| crystal | space group | case | method | remark | result |
|---|---|---|---|---|---|
| single Al adatom on a freestanding 1T-ZrSe2 monolayer | - | - | rev-vdW-DF2 | depends on the cell's size; not checked against measurements | binding energy of the free neutral atom to the sheet (positive if bound) 2.73 eV |
| gaseous IrI4⁻ | - | triplet, anion of: iridium tetraiodide | B2GP-PLYP-D3(BJ)//ωB97X-D3(BJ) | a ground state's spin is unsure | S–T gap E_singlet − E_triplet (without ZPVE) -0.05 eV |
| reaction cyclo[CH(SiH)CHCHCHCH]* → cyclo[CH(Si)CHCHCHCH]* + H* on Si-terminated hexagonal MoSi2(10-11) | - | - | optB88-vdW//rev-vdW-DF2 | the same calculation in rev-vdW-DF2 missed its lab check | energy barrier for the surface reaction from the adsorbed initial state 0.18 eV |
| Ru(0001)-(2×2) with 0.25 ML of O in hcp sites | - | surface Ru atom (bonded to 9 Ru, and to Cl of the adsorbate; 1.2 Å below the adsorbate-free surface's top heavy atom; one of 4 alike) beside reacted MoCl5 (split into Cl4Mo (on Ru) and Cl (on Ru)), coverage 0.99 per nm² | r²SCAN on r²SCAN+rVV10 geometries | other products may be lower | net Bader charge of the ruthenium atom in the ground state 0.12 e; Bader charge on core-ionised Ru, counting the hole's positive charge -0.18 e |
| Sr-doped monoclinic Hf0.5Zr0.5O2 (P21/c) with Sr on 6.25% of cation sites and charge-compensating vacancies on 3.12% of O sites | - | clamped to the polar phase's (111) plane at 0% biaxial strain, in its own lowest orientation, one quasi-random Hf15Zr15Sr2O62 cell | DFT-LDA | not checked against measurements; the monoclinic phase is strongly distorted | shortest axis of the pseudocubic unit cell 5.067 angstrom; intermediate edge length of the pseudocubic cell 5.137 angstrom; pseudocubic long-axis length 5.357 angstrom |
| clean Mo(110) vs. hydroxylated m-ZrO2(-111) with 4.5 bridging OH/nm² | - | initial uptake of MoO2Cl2 after the inhibitor bis(dimethylamino)dimethylsilane (100 Pa; a full layer wherever it stays), precursor at 10 Pa | transition-state theory on optB88-vdW//r²SCAN+rVV10 (no better than guessing on published processes) | r2SCAN+rVV10 missed its lab check on sticking probabilities; first steps on ideal surfaces, not a film's selectivity; this approach missed its lab check on selectivity; uptake on Mo(110) is rough | log10 of the uptake rate ratio of Mo(110) to ZrO2 at 250 °C 21.0 |
| dissociation of adsorbed MoOCl4 into adsorbed MoOCl3 and Cl on Zn-precovered Mo(110) (14.3 Zn atoms per nm²) | - | 1.12 nm² cell | harmonic transition-state theory on r²SCAN+rVV10//rev-vdW-DF2 | the same calculation in rev-vdW-DF2 missed its lab check on clean surfaces' barriers; DFT didn't follow the whole path; may be too fast, as any rise to the separated fragments isn't counted | log10 of the forward rate coefficient in s⁻¹ at 200 °C 8.8; log10 of the forward rate coefficient in s⁻¹ at 300 °C 9.5; log10 of the forward rate coefficient in s⁻¹ at 400 °C 10.0; common logarithm of the reaction probability per molecule striking the surface from the gas at 300 °C 0.0 |
| aqueous half-reaction [MoO(H2O)5]²⁺ + H⁺ + e⁻ ⇌ [Mo(OH)(H2O)5]²⁺ | - | - | PBE0-D3(BJ)/SMD//B3LYP-D4 with no outer waters | the same calculation in ωB97M-V/SMD missed its lab check; the method's mean absolute error on like measurements is 0.38 V | standard electrode potential vs SHE 0.11 V |
| unsupported (112) thin film of I41/amd anatase TiO2 with a thickness of 6 metal-atom layers | - | at +2% biaxial strain, bare | r²SCAN+rVV10 | not checked against measurements; these methods wrongly put other TiO2 phases below rutile | energy relative to the bulk rutile (P42/mnm) phase without strain 365.5 meV per cation; energy of the equally strained crystal that it was cut from relative to the bulk rutile (P42/mnm) phase without strain 16.1 meV per cation |
| RuSi(110) (CsCl prototype, Ru/Si termination) with O on one Si site 2.1 Å deep | - | O relaxes off the site | r²SCAN+rVV10 on rescaled rev-vdW-DF2 geometries | the same calculation in rev-vdW-DF2 missed its lab check on pure metals; metastable, as the impurity lies over 1 eV lower away from the site | O-for-Si substitutional energy with μ(O) = E(H2O, gas) − E(H2, gas) and μ(Si) = E(solid Si) per atom 4.30 eV; ΔE_seg (this site minus the equivalent site at 4.2 Å depth) 0.74 eV |
| an isolated pair of neutral Al and Te atoms | - | lowest electronic state found, classical scattering by the repulsive part of the potential, by centre-of-mass energy | scalar-relativistic Hartree-Fock | not checked against measurements | transport cross section at 100 eV 4.06 Å²; transport cross section at 300 eV 2.39 Å²; transport cross section at 1000 eV 1.22 Å²; transport cross section at 3000 eV 0.574 Å² |
| amorphous ternary oxide containing indium and zinc in a mole ratio of 1 to 3 | - | O atom (bonded to 4 Zn; 3.29 Å from the defect) at an O vacancy (charge +2; the missing O was bonded to 4 Zn; nearest metals Zn at 2.4 Å, Zn at 2.5 Å, Zn at 2.5 Å, Zn at 2.6 Å and Zn at 2.8 Å) | r2SCAN meta-GGA | such values missed their lab check; a learned potential made the glass; the sign means little, as η is near 1 | ¹⁷O quadrupolar coupling constant C_Q 2.07 MHz; η_Q 0.93 |
| As-doped 4H-SiC (P6₃mc, 1.56% of Si sites substituted, 7.6×10²⁰ cm⁻³) | - | periodic array of neutral dopants, site beside 4 C (quasi-cubic), at the undoped r2SCAN lattice, site symmetry 3m, no spin-orbit coupling | LAK on r²SCAN geometries | not checked against measurements; another form is close in energy, and other methods may prefer it | height of the Fermi level above the conduction band bottom in the undoped crystal with the same free-electron density and a uniform neutralising background 0.285 eV |
| a free-standing (11-20) film of 3 cation layers cut from α (corundum, R-3c) Al2O3 | - | indexed on a 4.8 × 4.8 × 13.0 Å cell, bare | one-shot HSE06 on r²SCAN+rVV10 orbitals and geometries | this method missed its lab check; it may have no barrier to the lower form; only metastable; the k-mesh can miss a band edge | IE from the bulk valence band edge (two-face mean) 9.74 eV |
| MoP | P-6m2 | free-standing 0.48 nm thick (0001) film, 3 atomic layers, both faces Mo-terminated, 300 K, current along [1-100] | r2SCAN meta-GGA | not checked against measurements | conductance per unit width in the ballistic limit (Fermi energy shifted by -0.2 eV) 8.11 G₀/nm; conductance per unit width in the ballistic limit (Fermi energy shifted by -0.1 eV) 7.35 G₀/nm; conductance per unit width in the ballistic limit (Fermi energy shifted by +0.1 eV) 7.64 G₀/nm; conductance per unit width in the ballistic limit (Fermi energy shifted by +0.2 eV) 7.99 G₀/nm |
| monoclinic hafnium oxide | P21/c | (H_i–C_O) defect complex, charge +1, on the O site with 3 Hf at 2.04 to 2.14 Å, atom: Hf with 6 O at 2.07 to 2.21 Å and 1 C at 2.18 Å, 2.2 Å from the defect | r²SCAN ΔSCF | such values missed their lab check, which had only other elements; the frozen core may make Hf's shifts 10 to 20% too large | ΔBE(Hf 4f) vs. defect-free bulk -0.39 eV; initial-state contribution to the Hf 4f core-level shift relative to the perfect crystal -0.18 eV; core-hole screening component of the hafnium 4f XPS chemical shift vs. the defect-free crystal -0.21 eV |